First-principles data

DFT (PBEsol) gives CdPtH6 (space group R-3) (pressure: 1.5 GPa) a calculated bandgap energy of 1.0 eV.

DFT-LDA predicts that Mo2CSi (space group R-3m) has a calculated bandgap energy of 0.0 eV.